Simulation summary

Within r2SCAN, Y2Pd3ZnAl4 in P-4m2 is found to have a real part of the dielectric constant at a wavelength of 633 nm of -10 and a dielectric loss factor ε″ at 633 nm wavelength of 8.7. monoclinic KMnPO₃F₃ in P2₁/c, No. 14 was studied in r²SCAN+U shifted to the HSE06 gap, where its index of refraction along b at a wavelength of 589 nm equals 1.58, its principal refractive index at 589 nm (39° from a) equals 1.60 and its refractive index (589 nm, 14° from c) equals 1.68. rhombohedral Y₈AsP₃Te₃ in R3̄m, No. 166 was studied in r²SCAN+rVV10, where its ⟨V_Bader⟩(Y) equals 18.8 Å3, its ⟨V_Bader⟩(As) equals 33.0 Å3, its ⟨V_Bader⟩(P) equals 32.3 Å3 and its ⟨V_Bader⟩(Te) equals 40.5 Å3. Within r2SCAN, monoclinic NaNO in P2₁/c, No. 14 is found to have an average QTAIM charge of Na of 0.89 e, an average QTAIM charge of N of -0.04 e and an average QTAIM charge of O of -0.84 e. tetragonal La₂Co₂PdP₄ in P4̄m2, No. 115 was studied in r2SCAN, where its barycentre of the filled part of the Pd 4d band referenced to the Fermi energy equals -3.37 eV, its number of 3p electrons per phosphorus atom in filled states equals 3.6 and its barycentre of the filled part of the P 3p band referenced to the Fermi energy equals -3.95 eV. Ti6FeCo5 in Cmmm was studied in r2SCAN, where its plasma frequency equals 4.00 eV, its r.m.s. Fermi speed equals 3.78 ×10⁵ m/s, its ρ0λ product equals 12.6 ×10⁻¹⁶ Ω m², its minimum plasma energy ħω_p equals 3.99 eV, its largest principal plasma frequency equals 4.01 eV and its ρλ product along the best axis equals 12.5 ×10⁻¹⁶ Ω m². monoclinic ordered Ge₀.₄₃₇₅Si₀.₅₆₂₅ in Pm, No. 6 was studied in r2SCAN, where its elastic constant C11 equals 150 GPa, its elastic constant C12 equals 53.8 GPa, its elastic constant C13 equals 53.6 GPa, its elastic constant C22 equals 180 GPa, its elastic constant C23 equals 25.5 GPa and its elastic constant C33 equals 179 GPa. Within r²SCAN+U+rVV10, trigonal Rb₂LiNiCl₆ in P3̄m1, No. 164 is found to have a mean atomic volume of 23.7 A^3/atom.